First-principles data

formula, symmetry, system, theory, remark, result
TiSi2, Cmcm, "interstitial C, under 1 bar each of CH4 and H2, if no compound forms", r2SCAN, not checked against measurements, log10 of the equilibrium concentration of dissolved C in atoms per host atom at 100 °C -41.1; log10 of the equilibrium concentration of dissolved C in atoms per host atom at 400 °C -20.7; log10 of the equilibrium concentration of dissolved C in atoms per host atom at 800 °C -11.0
Ge, -, "complex of a sulfur substitutional and a bismuth substitutional (S_{Ge}–Bi_{Ge}), N↑ − N↓ equivalent to 1 μB at q = 0 and 0 μB at q = -1", DD-r2SCAN, it has rearranged away from the named sites; one charge is never the lowest (negative U), "generalized coordinate change ΔQ, charge states 0/-1 5.58 amu^½ Å; maximum displacement of any atom between the q = 0 and q = -1 geometries 0.40 Å"
"CH3C(O)CHC(CH2)O(ads) → CH3CCHC(CH2)O(ads) + O(ads) on NiSi(010) (Ni/Si termination, b < a < c)", -, -, rev-vdW-DF2, this method missed its lab check, forward activation barrier from the adsorbed reactant 1.31 eV
wurtzite Al0.67Sc0.33N(0001) thin-film capacitor with its top and bottom Mo(110) electrodes shorted together, -, "8 cation planes thick, ordered alloy with zigzag chains of the rarer cation, bcc Mo strained to fit the film, single domain, with Ti in place of the metal of the electrode's first plane at its top interface, polarized away from the top interface, planes counted from the interface that the polarization points away from", r2SCAN+rVV10, not checked against measurements, average atoms-in-molecules (AIM) charge per cation in cation layer 1 2.15 e; average atoms-in-molecules (AIM) charge per cation in cation layer 2 2.22 e; average atoms-in-molecules (AIM) charge per cation in cation layer 3 2.23 e; average atoms-in-molecules (AIM) charge per cation in cation layer 4 2.22 e; average atoms-in-molecules (AIM) charge per cation in cation layer 5 2.22 e; average atoms-in-molecules (AIM) charge per cation in cation layer 6 2.22 e
"hydroxylated α-cristobalite SiO2(101) (single silanols, 4.9 OH/nm²)", -, "reaction O-H* + Pd(acac)2 → O-Pd(acac)* + Hacac (first ligand exchange), 1.63 nm² supercell", r2SCAN+rVV10, this method missed its lab check on barriers, "ΔE‡ relative to the adsorbed reactants 1.10 eV; energy of the transition state with respect to the infinitely separated reactants -0.43 eV; reverse activation barrier Ea,r with respect to the adsorbed products 0.40 eV"
ferroelectric orthorhombic HfO2, -, "complex of an oxygen interstitial and a titanium-for-hafnium substitution (O_{i}–Ti_{Hf}), charge +2, at a 3-fold site of O, C1 symmetry, local vibrational mode: the 2nd highest of 2, mainly a stretch of O-O", PBEsol at r2SCAN's lattice, "its lab check passed, but had no case like this", harmonic wavenumber 866 cm^-1
Ga7AlAs8, F-43m, "P on Ga's site, an ordered alloy, on the 4a site with 4 As neighbours at a mean 2.46 Å", DD-RSH-CAM, -, "E_ZPL (electron capture, initial charge +2) 0.96 eV; reorganization energy for electron capture by the q = +2 defect 0.19 eV; average vibrational quantum for electron capture by a centre of charge +2 23 meV; Huang–Rhys factor (lower bound) for electron capture in the +2 charge state 8.0; classical CC-diagram barrier to nonradiative electron trapping by a defect of charge +2 0.79 eV; luminescence peak if a centre of charge +2 captures an electron radiatively 0.77 eV"
ring cleavage of surface-bound cyclo[C(CH3)(O)CHCHCHCH] to give the open-chain species CH3C(O)CHCHCHCH* on Pt(111), -, -, optB88-vdW//rev-vdW-DF2, not checked against measurements, reaction energy for separately adsorbed reactants and products -0.34 eV
w-ZnS:Mg with Mg at 41.7% of cation sites, -, "σ = 0, Zn28Mg20S48 SQS (one configuration), lowest path found for P reversal of 48 f.u., no constraint on the path", r2SCAN+rVV10, not checked against measurements, energy barrier for polarization reversal 70.4 meV per formula unit
polar Pca2₁ phase of ZrO2 with 12.5 cat.% Gd and compensating vacancies on 3.12% of O sites, -, "on a (111) polar-phase template at 0% epitaxial strain, in its own energetically favored orientation, one Zr28Gd4O62 quasirandom configuration", LDA, not checked against measurements, shortest edge length of the pseudo-cubic unit cell 5.070 Å; intermediate pseudocubic lattice constant 5.123 Å; longest pseudocubic lattice constant 5.224 Å
pre-reaction complex of the gas-phase ligand exchange GaF3 + SiCl4 → GaClF2 + SiCl3F, -, S = 0, r2SCAN-D4//ωB97X-D3(BJ), not checked against measurements, enthalpy change from the free reactants at 298 K -42.2 kJ mol⁻¹
amorphous In-Ga-Zn oxide (In:Ga:Zn = 1:3:2), -, "In atom (bonded to 5 O at 2.05 to 2.15 Å), defect-free, quenched sample 8", r2SCAN, "such values missed their lab check, which had only other elements; a learned potential made the glass", ¹¹⁵In NQCC (C_Q) 285 MHz; quadrupolar asymmetry 0.41
amorphous InGaZnO_x (In/Ga/Zn molar ratio 2/1/1), -, "O atom (bonded to 3 In; 3.94 Å from the defect) at an O vacancy with one H 3.7 Å away (charge -1; as H on metal; the missing O was bonded to 1 In, 1 Ga and 1 Zn; the metals nearest to the vacant site are In at 2.2 Å, In at 2.6 Å, Ga at 3.3 Å, Zn at 3.6 Å and Ga at 3.8 Å)", r2SCAN, "not checked against measurements; a learned potential made the glass; it may ionize in a larger cell; metals trap two of the electrons, and in HSE06 such forms are almost never as stable as charge +1; includes a lasting rearrangement of the glass; without the cell's charged background, about 0.2 eV higher per unit of positive charge; with the core hole its sign may differ", initial-state O 1s binding energy relative to the average for oxygen in the defect-free film -0.32 eV; initial-state oxygen 1s core-electron binding energy minus that of the same atom without the defect -0.12 eV
a bilayer of MoSSe (S-Mo-Se from the bottom) on MoSSe (Se-Mo-S from the bottom) sliding from AbA BcB to AbA CaC stacking, -, "under a vertical pressure of 8 GPa, sites lettered from the bottom, anions in capitals", HSE06-D3(BJ) on r2SCAN+rVV10 geometries, not checked against measurements, "electrostatic potential step change (top − bottom, in vacuum) 299.3 mV; switchable P_2D (half the absolute change in vertical dipole per area) 1.325 pC/m"
reaction Al(acac)(CH3)* → Al(acac)* + CH3* on Al/Cu-terminated θ-CuAl2(101), -, acac: acetylacetonate, harmonic transition-state theory on optB88-vdW//rev-vdW-DF2, the same calculation in rev-vdW-DF2 missed its lab check on barriers, "log10 of the forward rate constant in s⁻¹ at 200 °C 2.5; log10 of the forward rate constant in s⁻¹ at 300 °C 4.3; log10 of the forward rate constant in s⁻¹ at 400 °C 5.6; log10(k_rev/s⁻¹) at 300 °C, per site at unit coverages 10.8"
unfunctionalized NiAl(110), -, "ordered monolayer of the carboxylic acid C12H24O2 (R-COOH → RCOO* + ½ H2, R = undecyl), 3.46 molecules per square nanometre, with 2 in the computational cell", BEEF-vdW on rev-vdW-DF2 geometries, not checked against measurements, monolayer formation energy per molecule from the uncoated substrate and the vapor (negative values favorable) -2.02 eV; work function Φ of the uncoated substrate 4.89 eV